Task: estimate the PBEsol ΔSCF on r2SCAN+rVV10 geometries result for a surface Ir atom (bonded to 9 Ir, and to Cl and Al of the adsorbate; 0.1 Å above the adsorbate-free surface's top heavy atom) beside intact adsorbed AlMeCl2 on clean Ir(111) (coverage 0.98 per nm²) (remark: its lab check passed, but had no case like this).
Answer: Ir 4f7/2 binding energy (referenced to the Fermi level, calibrated to one measured line) 60.58 eV and binding energy offset of the iridium 4f7/2 photoemission peak from the substrate's own peak -0.23 eV